Simulation summary

Q: What does r²SCAN give for neutral antisite Se on the Pt sublattice in a sheet of MnPt₂Se₆ (manganese platinum selenide) (cell size N_atoms = 27)?
A: The total spin magnetic moment of the cell is 9 μ_B and the largest local spin magnetic moment μ_spin is 3.371 μ_B.

Q: What does r2SCAN+D3(BJ)-ATM give for neutral antisite Al on the As sublattice (site 7 of 7) in Al₅As₇In₃P (Cm) (cell size N_atoms = 48) (remark: doubtful: the moment doesn't fit the electron count, so bands are partly filled on this k-mesh)?
A: The total spin magnetic moment of the cell is 1.778 μ_B and the largest local spin magnetic moment μ_spin is 0.320 μ_B.

Q: What does rev-vdW-DF2 give for neutral antisite At on the Cd sublattice (site 1 of 2) in At₂Cd (R3̄m) (cell size N_atoms = 24) (remark: doubtful: the moment doesn't fit the electron count, so bands are partly filled on this k-mesh)?
A: The total spin magnetic moment of the cell is 0.556 μ_B and the largest local spin magnetic moment μ_spin is 0.180 μ_B.

Q: What does vdW-DF2 give for P replacing O (site 4 of 4) in CuK₆O₈Si₂ (P1̄) (on 1 of 16 sublattice sites) (remark: doubtful: the run may have ended in a false, metastable or unconverged electronic or spin state)?
A: The total spin magnetic moment of the cell is 0.919 μ_B and the largest local spin magnetic moment μ_spin is 0.307 μ_B.

Task: estimate the GGA-PBEsol result for a neutral Nb-on-Ga antisite in Nb2Co2GaBi (I-42d) (24-atom cell) (remark: doubtful: the moment doesn't fit the electron count, so bands are partly filled on this k-mesh).
Answer: total spin magnetic moment of the cell 1.333 μ_B and largest local spin magnetic moment μ_spin 0.314 μ_B

Q: What does HSE give for Sr replacing La (site 1 of 2) in bixbyite lanthanum oxide (on 1 of 16 sublattice sites) (remark: doubtful)?
A: The total spin magnetic moment of the cell is 0.000 μ_B and the largest local spin magnetic moment μ_spin is 0.000 μ_B.

Task: estimate the LDA+U result for Ti replacing U in perovskite KO₃U (on 1 of 7 sublattice sites).
Answer: total spin magnetic moment of the cell 5 μ_B and largest local spin magnetic moment μ_spin 0.711 μ_B

Task: estimate the rVV10 result for a neutral Ta-on-Mo antisite (next to 6 Se) in Ta2Mo2Se5Te3 (P3m1) (36-atom cell) (remark: doubtful).
Answer: total spin magnetic moment of the cell 0.000 μ_B

Q: What does OFR2 give for a neutral Se vacancy in NiO₁₀Se₂V₂ (P1̄) (cell size N_atoms = 30)?
A: The total spin magnetic moment of the cell is 2 μ_B and the largest local spin magnetic moment μ_spin is 0.974 μ_B.

Task: estimate the r2SCAN+rVV10 result for In replacing Ge (site 1 of 6) in ordered Ge₀.₇₅Si₀.₂₅ (R3m) (on 1 of 24 sublattice sites) (remark: doubtful).
Answer: total spin magnetic moment of the cell 0.398 μ_B and largest local spin magnetic moment μ_spin 0.038 μ_B

Q: What does vdW-DF-cx give for Ge replacing Te in NiAs-type magnesium telluride (P6₃/mmc) (2.78% Ge-doped)?
A: The total spin magnetic moment of the cell is 2 μ_B and the largest local spin magnetic moment μ_spin is 0.826 μ_B.

Task: estimate the r²SCAN result for Sn replacing Sc (site 1 of 2) in ScGaO₃ (scandium gallium oxide) (R3) (on 1 of 8 sublattice sites).
Answer: total spin magnetic moment of the cell 1 μ_B and largest local spin magnetic moment μ_spin 0.181 μ_B

Task: estimate the PBEsol+SOC result for Zr replacing Al in Rh2O3(II)-type alumina (on 1 of 16 sublattice sites).
Answer: total spin magnetic moment of the cell 0.999 μ_B, largest local spin magnetic moment μ_spin 0.672 μ_B and highest atom-resolved orbital moment mL in absolute value 0.032 μ_B

Task: estimate the BLYP result for Ni substituting for Li in Na2Li2SrP2 (R-3m) (1 in 14).
Answer: total spin magnetic moment of the cell 1 μ_B and largest local spin magnetic moment μ_spin 0.581 μ_B

Task: estimate the GGA-PBEsol result for Pb replacing Sc (site 2 of 5) in YSc₅InN₇ (yttrium scandium indium nitride) (R3m) (on 1 of 15 sublattice sites) (remark: doubtful).
Answer: total spin magnetic moment of the cell 0.339 μ_B and largest local spin magnetic moment μ_spin 0.067 μ_B

Task: estimate the LAK result for Pt replacing Ru in B20 ruthenium monosilicide (on 1 of 16 sublattice sites) (remark: doubtful: the moment doesn't fit the electron count, so bands are partly filled on this k-mesh).
Answer: total spin magnetic moment of the cell 1.001 μ_B and largest local spin magnetic moment μ_spin 0.147 μ_B

Q: What does BLYP give for Ti substituting for Ir in NaBaIrH6 (F-43m) (1 in 4)?
A: The total spin magnetic moment of the cell is 1 μ_B and the largest local spin magnetic moment μ_spin is 0.730 μ_B.

Task: estimate the optPBE-vdW result for a neutral Ti vacancy in magnesium orthotitanate (Pbam) (cell size N_atoms = 28).
Answer: total spin magnetic moment of the cell 3.938 μ_B and largest local spin magnetic moment μ_spin 0.550 μ_B

Q: What does r²SCAN give for Cr replacing Zn in hexagonal zinc sulfide (25% Cr-doped)?
A: The total spin magnetic moment of the cell is 4 μ_B and the largest local spin magnetic moment μ_spin is 3.521 μ_B.

Task: estimate the GGA-PBEsol result for a neutral As vacancy (site 4 of 5) in Al₃As₅In₅P₃ (Pm) (cell size N_atoms = 32) (remark: doubtful).
Answer: total spin magnetic moment of the cell 0.332 μ_B and largest local spin magnetic moment μ_spin 0.030 μ_B

Task: estimate the GGA-PBEsol result for a neutral Ta vacancy in GaTaO4 (Pnc2) (24-atom cell).
Answer: total spin magnetic moment of the cell 5 μ_B and largest local spin magnetic moment μ_spin 0.888 μ_B

Task: estimate the vdW-DF-cx result for neutral interstitial O in AsCuO₄Pb (P1̄) (cell size N_atoms = 28).
Answer: total spin magnetic moment of the cell 2 μ_B and largest local spin magnetic moment μ_spin 0.497 μ_B

Task: estimate the r²SCAN result for Fe replacing Cu (site 2 of 5) in Y₂Cu₇Al intermetallic (P4̄m2) (on 1 of 28 sublattice sites) (remark: doubtful).
Answer: total spin magnetic moment of the cell 2.26 μ_B

Task: estimate the PBEsol+D3(BJ) result for a neutral In vacancy (site 2 of 7) in GaIn₇Se₆Te₂ (Pm) (cell size N_atoms = 32) (remark: doubtful).
Answer: total spin magnetic moment of the cell 0.319 μ_B and largest local spin magnetic moment μ_spin 0.049 μ_B

Task: estimate the GGA-PBEsol result for In replacing Ta in B-tantalum pentoxide (C2/c) (on 1 of 8 sublattice sites).
Answer: total spin magnetic moment of the cell 2 μ_B and largest local spin magnetic moment μ_spin 0.596 μ_B

Q: What does r²SCAN give for neutral interstitial F in RbBeCl₃ (rubidium beryllium chloride) (Cmc2₁) (cell size N_atoms = 30)?
A: The total spin magnetic moment of the cell is 1 μ_B and the largest local spin magnetic moment μ_spin is 0.405 μ_B.

Q: What does HLE16 give for vanadium replacing Se (site 2 of 2) in gamma-gallium selenide (on 1 of 14 sublattice sites)?
A: The total spin magnetic moment of the cell is 4.998 μ_B and the largest local spin magnetic moment μ_spin is 3.527 μ_B.

Q: What does MS1 give for Zr replacing Fe (next to 8 Fe) in D03 Fe₃Ga (on 1 of 24 sublattice sites)?
A: The total spin magnetic moment of the cell is 54.73 μ_B and the largest local spin magnetic moment μ_spin is 2.580 μ_B.

Q: What does GGA-PBEsol give for Mn replacing Al (site 3 of 3) in aluminum tetraoxycarbide (Cmc2₁) (on 1 of 24 sublattice sites)?
A: The total spin magnetic moment of the cell is 4 μ_B and the largest local spin magnetic moment μ_spin is 3.251 μ_B.

Q: What does r²SCAN give for As substituting for Te (site 1 of 4) in Cd7Se3Te4 (R3m) (1 in 12) (remark: doubtful)?
A: The total spin magnetic moment of the cell is 0.486 μ_B and the largest local spin magnetic moment μ_spin is 0.082 μ_B.

Q: What does rev-vdW-DF2 give for C replacing N in F₂N₂Zn (C2/m) (on 1 of 14 sublattice sites)?
A: The total spin magnetic moment of the cell is 1 μ_B and the largest local spin magnetic moment μ_spin is 0.324 μ_B.

Q: What does r2SCAN+D3(BJ) give for P replacing O (next to 2 Mg) in MgAc₂O₄ (magnesium actinium oxide) (I4/mmm) (on 1 of 20 sublattice sites)?
A: The total spin magnetic moment of the cell is 1 μ_B and the largest local spin magnetic moment μ_spin is 0.397 μ_B.